- Zn2Si2PAs3 (space group C2), Ge substituting for P, 1 in 4: r²SCAN substitution energy 1.66 eV
- FeSc3C3 (space group No. 63), Mo_Fe, site fraction 1/4: r²SCAN substitution energy -0.43 eV
- ordered Ba0.5Ca0.5CuSi (space group No. 164), Al_Si, site fraction 1/8: r²SCAN (remark: doubtful) substitution energy 0.77 eV
- L21 AlCo2Nb, Mg_Co, site fraction 1/16: GGA-PBEsol substitution energy 1.94 eV
- Al2Au3 (space group No. 62), In_Au (next to 6 Al and 4 Au), site fraction 1/24: GGA-PBEsol substitution energy 1.44 eV
- Ti3PbO7 (space group No. 11), Sb_Pb, site fraction 1/4: GGA-PBEsol substitution energy 0.91 eV
- Ba4Ge2O (space group No. 11), Sn_Ge (site 1 of 2), site fraction 1/8: r²SCAN substitution energy -0.32 eV
- AlPtNb6 (space group No. 200), Zn_Al, site fraction 1/4: LDA (remark: doubtful: it includes the strain energy of another functional's geometry) substitution energy 0.68 eV
- ordered Hf0.25Zr0.5Ti0.25Si2 (space group No. 38), Ta_Zr, site fraction 1/8: HSE06 substitution energy 1.25 eV
- Zr3GeO8 (space group No. 121), Pb_Ge, site fraction 1/4: r²SCAN substitution energy 3.68 eV
- Ir3Si (space group I4/mcm), Zn substituting for Si, 1 in 8: optB88-vdW (remark: doubtful: it includes the strain energy of another functional's geometry) substitution energy 1.75 eV
- dicalcium stannate (Ca2SnO4) (space group No. 55), Zn_Ca, site fraction 1/8: HSE06 (remark: doubtful: it includes the strain energy of another functional's geometry) substitution energy 3.88 eV
- In2AgNiPd (space group No. 156), Zn_Pd (next to 6 Ag, 2 In and 3 Ni), site fraction 1/6: BEEF-vdW (remark: doubtful: it includes the strain energy of another functional's geometry) substitution energy 0.22 eV
- Au4Ti (space group No. 12), Ni_Au, site fraction 1/24: GGA-PBEsol substitution energy -0.14 eV
- Pt4CaSi2 (space group No. 136), Na_Ca, site fraction 1/4: HSE06 (remark: doubtful: it includes the strain energy of another functional's geometry) substitution energy 1.66 eV
- IrO2 (space group P42/mnm), S substituting for O, 1 in 16: HSE06 substitution energy 2.00 eV
- orthorhombic tritantalum pentanitride, Re_Ta (site 2 of 2), site fraction 1/18: r²SCAN substitution energy 4.50 eV
- T′-La2CuO4 (space group I4/mmm), H substituting for O (6-fold site), 1 in 20: r²SCAN substitution energy 2.36 eV
- gamma-Nb4N3 (space group No. 139), Fe_Nb (5-fold site), site fraction 1/20: HSE06 substitution energy 1.81 eV
- Mg2Ca6O (space group No. 225), Cl_O, site fraction 1/4: MS0 (remark: doubtful: it includes the strain energy of another functional's geometry) substitution energy 2.85 eV
- Zn2Pt7Sr3 (space group No. 12), Ga_Zn, site fraction 1/6: r²SCAN+rVV10 substitution energy -0.43 eV
- nickel(II) aluminate (NiAl2O4) (space group No. 141), As_Al, site fraction 1/8: r²SCAN (remark: doubtful: it includes the strain energy of another functional's geometry) substitution energy 6.22 eV
- AgPt2Mo9 (space group No. 10), Nb_Mo (site 2 of 4), site fraction 1/18: r²SCAN substitution energy -0.33 eV
- B8 aluminum monophosphide, Ti_Al, site fraction 1/18: GGA-PBEsol substitution energy -1.20 eV